DFT results

[r2SCAN + SOC] Cu2HgO4 [I4_1/a], hole-type charge carriers (remark: The undoped crystal's own electrons and holes change the coefficient by 10 μV/K or more up to 10²⁰ per cm³ at 600 K and up to 10²¹ at 900 K, and the second set's often at heavier doping and lower temperature too. Those values, of which some even have their sign reversed, hang on the gap, and on giving electrons and holes the same relaxation time. r2SCAN usually makes a gap too narrow. HSE06 gives these bands a gap of 1.58 eV): thermopower S with 1e+18 carriers/cm³ at 600 K = -266 uV/K, thermopower S with 1e+19 carriers/cm³ at 600 K = -8 uV/K, thermopower S with 1e+20 carriers/cm³ at 600 K = 376 uV/K, thermopower S with 1e+21 carriers/cm³ at 600 K = 209 uV/K